{"formula": "V5Sn", "sg": "Cmmm", "xc": "r²SCAN", "calculated bandgap energy [eV]": 0.00}
{"formula": "V3Te", "sg": "Pm-3m", "xc": "MACE-MPA-0 (machine-learned potential)", "remark": "without LO-TO splitting", "highest Γ-point phonon frequency [cm^-1]": 159}
{"formula": "FeGa2Si", "sg": "P63/mmc", "case": "on the lattice of FeAl2Si", "xc": "DFT-LDA", "calculated bandgap energy [eV]": 0.00}
{"formula": "Al4CuIr", "sg": "I422", "xc": "HSE", "remark": "doubtful: it includes the strain energy of another functional's geometry", "formation energy [eV/atom]": -0.48}